First-principles data

Cd at the (10-11)[1-210] symmetric tilt grain boundary in hcp Ti (one solute atom per 0.78 nm²) was studied in r2SCAN (remark: not checked against measurements; the host has moments that may be an artifact), where its ΔE_seg,FS from substitutional bulk Ti, minimum-energy site on either fracture surface, negative if bound equals -0.93 eV.